The silicon–vacancy complex (Si_Ga–V_Ga) in zinc blende GaAs (F4̄3m, #216) (charge -2, atom: As with 3 Ga at 2.42 Å, 2.2 Å from the defect) was studied in PBEsol ΔSCF on r²SCAN geometries (remark: such values missed their lab check; one k-point can split like atoms by about 0.3 eV), where its ΔBE(As 3d) vs. defect-free bulk equals -1.05 eV.